Computed values

crystal	case	theory	remark	Si 2p BE shift vs. the same atom without the defect [eV]
SiO<sub>2</sub>/Si(111) interface	Si atom (bonded to 1 H at 1.53 Å, 1 O at 1.72 Å and 3 Si at 2.33 to 2.50 Å; bonded to the added H; 0.4 Å into the Si from the interface) at interstitial H (charge -1; 0.5 Å into the amorphous SiO2 from the interface) in a stack	HSE06 ΔSCF	atoms' shifts narrowly missed their lab check; one small model of the interface; the frozen core made Si's shifts 12% too large in test molecules	-0.95